bare rutile SnO2(110), ordered monolayer of the phosphonic acid C12H27O3P (R-PO(OH)2 → RPO3H* + H*, R = dodecyl, H* on a surface anion) by BEEF-vdW on rev-vdW-DF2 geometries (remark: not checked against measurements; sensitive to the slab's thickness; a small difference, which magnifies errors; at one density or more, not every molecule is bonded to the surface; at one density or more, a proton has passed between the heads, so the equation gives their average form) → reaction energy per added molecule (on going from 3.11 to 4.66 per nm², negative if favourable) -1.1 eV
bare monoclinic ZrO2(001), ordered monolayer of the amine C4H11N (R-NH2 → RNH2*, R = butyl) by r2SCAN+rVV10 on rev-vdW-DF2 geometries (remark: not checked against measurements; the surface may rebuild to a lower form; a small difference, which magnifies errors; at one density or more, includes a rearrangement of the surface) → reaction energy per added molecule (on going from 2.48 to 3.73 per nm², negative if favourable) -1.5 eV
bare (110)-oriented RuAl surface, ordered monolayer of the carboxylic acid C12H24O2 (R-COOH → RCOO* + ½ H2, R = undecyl) by BEEF-vdW on rev-vdW-DF2 geometries (remark: not checked against measurements; r2SCAN+rVV10's magnetism here may be an artefact; a small difference, which magnifies errors) → reaction energy per added molecule (on going from 3.19 to 3.99 per nm², negative if favourable) -2.3 eV, reaction energy per added molecule (on going from 3.99 to 5.32 per nm², negative if favourable) -1.3 eV
Ag(111) (clean surface), ordered monolayer of the phosphonic acid C8H19O3P (R-PO(OH)2 → RPO3* + H2, R = octyl) by rev-vdW-DF2 (remark: not checked against measurements; a small difference, which magnifies errors) → reaction energy per added molecule (on going from 3.47 to 3.97 per nm², negative if favourable) 1.0 eV, reaction energy per added molecule (on going from 3.97 to 4.63 per nm², negative if favourable) 0.6 eV